Simulation summary

HfMoP (No. 189) by r2SCAN meta-GGA -> rms displacement at 298 K (Hf, c) 0.053 Å, rms displacement at 298 K (Hf, perpendicular to c) 0.060 Å, rms displacement at 298 K (Mo, c) 0.054 Å, rms displacement at 298 K (Mo, perpendicular to c) 0.048 Å, rms displacement at 298 K (P, c) 0.057 Å, rms displacement at 298 K (P, perpendicular to c) 0.060 Å
C2H6MnO6P2 (P-1) by r2SCAN+rVV10 -> rms displacement at 298 K (O, a) 0.111 Å, rms displacement at 298 K (O, b) 0.109 Å, rms displacement at 298 K (O, c) 0.129 Å